Calculated properties

monoclinic BiCa2F [P2_1/c], (100) face, 8.8 Å thick layer by r²SCAN+D3(BJ)-ATM => surface energy 0.58 J/m²
trigonal Cu3Ni2Pt [P3m1], (11-20) face, 3.9 Å thick layer by EAM (force field) => surface energy 2.13 J/m²
Zr4RhGe [I422], (100) surface, 9.8 Å film by r2SCAN => surface energy 2.08 J/m²
cubic F6FrMnRb [F-43m], (110) face, 12.5 Å thick layer by r²SCAN+rVV10 (remark: doubtful: it includes the strain energy of another functional's geometry) => surface energy 0.20 J/m²
Sr2Ga2Ge [C2/m], (001) surface, 10.5 Å film by vdW-DF-cx (remark: doubtful: it includes the strain energy of another functional's geometry) => surface energy 0.84 J/m²
CdInAsS [R3m], (11-20) surface, 10.6 Å film by HISS (remark: doubtful: it includes the strain energy of another functional's geometry) => surface energy 0.51 J/m²
Ni2AgIn2 [P-3m1], (10-10) surface, 11.2 Å film by HSE06 (remark: doubtful: it includes the strain energy of another functional's geometry) => surface energy 1.26 J/m²
La2RhSn4 [Amm2], (010) surface, 11.5 Å film by LDA (remark: doubtful: it includes the strain energy of another functional's geometry) => surface energy 1.26 J/m²
hexagonal Al2IrMg4Pt [P-6m2], (11-20) face, 4.3 Å thick layer by r2SCAN => surface energy 1.28 J/m²
tetragonal AlMoRu [I4mm], (110) face, 10.4 Å thick layer by LDA (remark: doubtful: it includes the strain energy of another functional's geometry) => surface energy 2.76 J/m²
orthorhombic Mo8TaTi3 [Immm], (001) face, 14.3 Å thick layer by EAM (force field) => surface energy 2.55 J/m²
tetragonal Cu2ErSi2 [I4/mmm], (100) face, 7.8 Å thick layer by PET-OMat-S (machine-learned potential) => surface energy 1.58 J/m²